[HSE06 + SOC] AgPdRhO4 in Imma, #74, hole transport: Seebeck coefficient at 600 K (doping 1e+18 per cm³) = 778 μV/K, Seebeck coefficient at 600 K (doping 1e+19 per cm³) = 580 μV/K, Seebeck coefficient at 600 K (doping 1e+20 per cm³) = 382 μV/K, Seebeck coefficient at 600 K (doping 1e+21 per cm³) = 193 μV/K
[r2SCAN+rVV10] RbK2Au3As2 in R-3m, #166: field gradient Vzz (Au) = -44.5 ×10²¹ V/m², field gradient's asymmetry (Au) = 0.15, quadrupole coupling size (Au) = 589 MHz, highest NQR line (Au) = 296 MHz
[DFT-r2SCAN] ordered CdSiAs1.5P0.5 in C2, #5: rms displacement at 298 K (Cd, a) = 0.123 Å, rms displacement at 298 K (Cd, b) = 0.114 Å, rms displacement at 298 K (Cd, c) = 0.115 Å, rms displacement at 298 K (Si, a) = 0.085 Å, rms displacement at 298 K (Si, b) = 0.087 Å, rms displacement at 298 K (Si, c) = 0.087 Å
[r2SCAN with HSE06 band edges] anatase TiO2 in I4_1/amd, #141, As interstitial (As_i), growth conditions giving the lowest defect formation energy (remark: further charges may be stable): formation energy with Fermi level in mid gap = -2.40 eV
[DFT-r2SCAN] Fe3IrPd12 in P4/mmm, #123: field gradient Vzz (Ir) = -5.63 ×10²¹ V/m², field gradient's asymmetry (Ir) = 0.00, quadrupole coupling size (Ir) = 111 MHz, highest NQR line (Ir) = 55.5 MHz
[DFT-r2SCAN] AlGeP in P3m1, #156: refractive indices for light polarised (across c) = 3.160, refractive indices for light polarised (along c) = 3.084
[r2SCAN+rVV10] Co2AuTa4Se12 in C2/m, #12: quadrupole coupling size (Au) = 199 MHz, highest NQR line (Au) = 99.5 MHz
[r2SCAN with HSE06 band edges] Ba3Sc4O9 in R-3m, #166, Fe-on-Sc substitution (FeSc), 6c site at fractional coordinates (0, 0, 0.28), growth optimized for forming this defect (remark: further charges may be stable): formation energy with Fermi level at valence band top (charge +2) = -2.03 eV, formation energy with Fermi level at valence band top (charge +1) = -0.78 eV